{"compound": "MnB2", "space_group": "P6/mmm", "system": "F substituting for B, 1 in 16", "method": "r2SCAN meta-GGA", "density of states within about 0.4 eV of the Fermi level [states/eV per atom]": 0.244, "spin polarisation near the Fermi level [%]": 9.23, "net spin moment of the cell [μB]": 2.42, "largest spin moment on one atom [μB]": 3.417}
{"compound": "TiWNi2Si2 (010) surface", "space_group": "#11", "system": "5.4 Å film", "method": "HSE06 hybrid DFT", "remark": "doubtful: it includes the strain energy of another functional's geometry", "surface energy [J/m2]": 2.79}
{"compound": "TaNi2Al3 (110) surface", "space_group": "#123", "system": "8.1 Å film", "method": "HSE06 hybrid DFT", "remark": "doubtful: it includes the strain energy of another functional's geometry", "surface energy [J/m2]": 2.01}
{"compound": "MoRh2Zn", "space_group": "#123", "method": "DFT (PBEsol)", "bulk modulus [GPa]": 238}